SnSTe, two-dimensional structure, -0.5% in-plane biaxial strain / PBE / mean distance to the nearest neighbour: 2.726 Å / height between the outermost atoms: 10.60 Å / shortest distance from Sn to its first shell of neighbours: 2.604 Å / longest distance from Sn to its first shell of neighbours: 2.950 Å
Mn4InAlB4 (Cmmm), +1.5% shear strain between [001] and [100] / PBEsol / mean distance to the nearest neighbour: 2.016 Å / shortest distance from B to its first shell of neighbours: 1.714 Å / longest distance from B to its first shell of neighbours: 1.763 Å
ordered Ta0.25Nb0.75N (P-6m2), under uniaxial strain of +1.6% in the [11-20] direction, other dimensions fixed / PBE / mean distance to the nearest neighbour: 2.214 Å / shortest distance from Nb to its first shell of neighbours: 2.213 Å / longest distance from Nb to its first shell of neighbours: 2.239 Å
MnNiP2S6, sheet, +2% uniaxial strain along a shortest lattice vector, other dimensions held / PBE / mean distance to the nearest neighbour: 2.149 Å / height between the outermost atoms: 3.155 Å / shortest distance from Mn to its first shell of neighbours: 2.601 Å / longest distance from Mn to its first shell of neighbours: 2.627 Å
ordered W0.5Mo0.5N (P-3m1), biaxially strained by +2% in the (0001) plane, cell otherwise fixed / PBEsol / mean distance to the nearest neighbour: 2.189 Å / shortest distance from Mo to its first shell of neighbours: 2.200 Å / longest distance from Mo to its first shell of neighbours: 2.200 Å
CdGe2SnTe5 (P3m1), cell parameters taken from CuGe2SnTe5 / rev-vdW-DF2 / mean distance to the nearest neighbour: 2.898 Å / mean distance from the Cd site to its 6 nearest neighbours: 2.946 Å
tungsten diselenide (WSe2) (P63/mmc), cell parameters taken from WS2 / r²SCAN+rVV10 / mean distance to the nearest neighbour: 2.497 Å / mean distance from the Se site to its 3 nearest neighbours: 2.497 Å
SnHgSeTe, two-dimensional structure, +0.75% in-plane biaxial strain / PBEsol / mean distance to the nearest neighbour: 2.763 Å / height between the outermost atoms: 4.952 Å / shortest distance from Te to its first shell of neighbours: 2.718 Å / longest distance from Te to its first shell of neighbours: 2.718 Å